{"compound": "thermal Mo ALD on Mo(110) from cyclopentadienylmolybdenum dicarbonyl nitrosyl followed by N2O", "system": "doses: 10 Pa for 2 s then 100 Pa for 10 s, with 5 s purges", "method": "a mean-field microkinetic model on RPBE//rev-vdW-DF2 (worse than guessing on published processes)", "remark": "this model missed its lab check; the model has no sink for the precursor's carbon, so any that stays limits growth; saturation is unsure, as dense layers rebuild the surface; no growth of Mo, with solid Mo4O11 favoured; that may be false, as this functional puts deposition too far uphill", "net Mo gain per ALD cycle at a substrate temperature of 100 °C [atoms/nm²]": 0.00, "net Mo gain per ALD cycle at a substrate temperature of 200 °C [atoms/nm²]": 0.00, "net Mo gain per ALD cycle at a substrate temperature of 300 °C [atoms/nm²]": 0.00}